Simulation summary

crystal, functional, interface energy [J/m²]
film of Sn on BeTe(001), r²SCAN, 0.480
film of Lu5Si3 on Si(111), r²SCAN, 0.755
Ga on BP(110), r²SCAN, 1.34
film of ScSi on GaP(110), r²SCAN, -0.470